{"formula": "As vacancy near the heterointerface of In0.5Ga0.5P grown pseudomorphically on GaAs(001)", "case": "7.7 Å into the GaAs from interface 1, at a site bonded to 4 Ga", "xc": "HSE", "remark": "one site in one model; this method missed its lab check", "isotropic Ga-69 hyperfine coupling of the atom with the most spin (charge state 0) [MHz]": 1856.4}